crystal	symmetry	system	theory	remark	surface energy [J m-2]
NbYAsO	P4/nmm, #129	(100) surface, 5.9 Å thick layer	r²SCAN	-	1.69
AgCuNiSn	Ama2	(010) surface, 8.9 Å film	r²SCAN	-	0.85
yttrium platinum phosphide YPtP	P6̄m2, #187	(112̄0) surface, 8.2 Å thick layer	PET-MAD-S 1.6 (machine-learned potential)	-	1.52
intermetallic Hf₂Ni₂GaBi	I4̄2d, #122	(010) surface, 8.5 Å thick layer	r²SCAN	-	1.84
Pd2Ni3GeSi3	Amm2	(010) surface, 10.7 Å film	HSEsol	doubtful: it includes the strain energy of another functional's geometry	1.60
hafnium vanadium nitride Hf₄VN₄	I4/m, #87	(100) surface, 13.8 Å thick layer	BEEF-vdW	doubtful: it includes the strain energy of another functional's geometry	2.02
ruthenium iridium silicide Ru₂IrSi₃	P4/mmm, #123	(101) surface, 11.2 Å thick layer	HSEsol	doubtful: it includes the strain energy of another functional's geometry	2.00
sodium thallium bromide Na₂Tl₃Br₅	C2/m, #12	(100) surface, 12.7 Å thick layer	PET-OMat-S (machine-learned potential)	-	0.15
Nb₃TiCN₃	R3m, #160	(112̄0) surface, 4.6 Å thick layer	HSE	doubtful: it includes the strain energy of another functional's geometry	2.82
intermetallic ZrAu₃	Pmmn, #59	(100) surface, 7.2 Å thick layer	mBEEF	doubtful: it includes the strain energy of another functional's geometry	1.28
intermetallic RhCo	I4₁/amd, #141	(100) surface, 3.6 Å thick layer	PET-OMat-S (machine-learned potential)	-	2.25
zirconium tantalum silicide ZrTa₂Si₂	P4/mbm, #127	(100) surface, 10.3 Å thick layer	r²SCAN	-	2.67
magnesium vanadium oxide Mg₂V₃O₈	C2/m, #12	(100) surface, 9.8 Å thick layer	GGA-PBEsol	-	1.15
NbTa₂SiC₄	P3m1, #156	(112̄0) surface, 8.2 Å thick layer	r²SCAN	-	2.01
Ni8SnAs2	P-1	(100) surface, 8.2 Å film	MS-PBEl	doubtful: it includes the strain energy of another functional's geometry	1.42
intermetallic LaAgInGa	F4̄3m, #216	(110) surface, 7.5 Å thick layer	WC	doubtful: it includes the strain energy of another functional's geometry	0.95
intermetallic Ta₃MnRu₂	P4/mmm, #123	(110) surface, 4.3 Å thick layer	r²SCAN	-	2.55
intermetallic Pd₂In	Pnma, #62	(001) surface, 12.4 Å thick layer	PET-OMAD-S (machine-learned potential)	-	1.38
PtPd5GeSi2	Amm2	(010) surface, 11.2 Å film	HSE	doubtful: it includes the strain energy of another functional's geometry	1.45
rubidium scandium oxide RbScO₂	I4̄2d, #122	(110) surface, 10.5 Å thick layer	r2SCAN+D3(BJ)	-	1.18
Cu₂AsCl	P3m1, #156	(112̄0) surface, 6.6 Å thick layer	BLYP	doubtful: it includes the strain energy of another functional's geometry	-0.14
intermetallic PdNi₃	R3̄m, #166	(101̄0) surface, 3.7 Å thick layer	EAM (force field)	-	1.85
intermetallic Pd₈AgGa₂	C2/m, #12	(110) surface, 3.8 Å thick layer	DFT-LDA	doubtful: it includes the strain energy of another functional's geometry	2.04
Ag₂TeS₃	Cc, #9	(010) surface, 11.4 Å thick layer	r²SCAN	-	0.26
intermetallic RhIn₄	P4/mmm, #123	(001) surface, 6.0 Å thick layer	r2SCAN+rVV10	doubtful: it includes the strain energy of another functional's geometry	0.84
intermetallic Mg₃WRh₄	I4/mmm, #139	(100) surface, 4.3 Å thick layer	MACE-MPA-0 (machine-learned potential)	-	1.53
Ga₃InP₃As	R3m, #160	(112̄0) surface, 7.9 Å thick layer	SevenNet-l3i5 (machine-learned potential)	-	0.51
Lu2Au2In	P4/mbm	(100) surface, 11.6 Å film	r2SCAN+SOC	-	1.48
RbScHgBr6	P312	(11-20) surface, 14.1 Å film	PET-OMAD-S (machine-learned potential)	-	0.09
strontium gold arsenide SrAuAs	P6₃/mmc, #194	(112̄0) surface, 11.1 Å thick layer	r2SCAN+SOC	-	0.85
intermetallic WRh₃	Pmmn, #59	(100) surface, 10.8 Å thick layer	r2SCAN+SOC	doubtful: it includes the strain energy of another functional's geometry	2.64
AgLiSO₄	I4̄, #82	(100) surface, 5.1 Å thick layer	r²SCAN	-	0.37